harmonic transition-state theory on optB88-vdW//rev-vdW-DF2 gives conversion of surface-bound cyclo[C(CHCH2)CHCHCHCHCH] to cyclo[C(CHCH)CHCHCHCHCH] by O adatoms, with OH* as co-product, on Ru(10-11) (remark: the same calculation in rev-vdW-DF2 missed its lab check on barriers) a base-10 logarithm of the per-site forward rate constant in s⁻¹ at 200 °C and unit coverages of -1.2, a base-10 logarithm of the per-site forward rate constant in s⁻¹ at 300 °C and unit coverages of 1.3, a base-10 logarithm of the per-site forward rate constant in s⁻¹ at 400 °C and unit coverages of 3.1 and a log10 of the reverse rate constant in s⁻¹ at 300 °C, per site at unit coverages of 4.3.
harmonic transition-state theory on optB88-vdW//rev-vdW-DF2 predicts that scission of surface-bound CHOH into surface-bound CH and OH on Mo(321) (remark: the same calculation in rev-vdW-DF2 missed its lab check on barriers) has a log10 of the forward rate constant in s⁻¹ at 200 °C of 11.2, a log10 of the forward rate constant in s⁻¹ at 300 °C of 11.6, a log10 of the forward rate constant in s⁻¹ at 400 °C of 11.9 and a log10 of the reverse rate constant in s⁻¹ at 300 °C, per site at unit coverages of -9.8.